Simulation summary

DFT (r2SCAN) gives an added oxygen atom in amorphous Ti35Si22N43 (in one cell, at the highest saddle of the easiest endless path, with nearby atoms Si 1.70, Ti 1.98, Ti 2.09 Å away, without zero-point energy) (remark: not checked against measurements; a site's energy may be too low, if the glass itself settled; a most stable site has a host atom moved to another place, and a lower one may have been missed; for H in metallic glasses such barriers are mostly above the measured ones; a learned potential made the glass) an E_a for diffusion of 1.98 eV.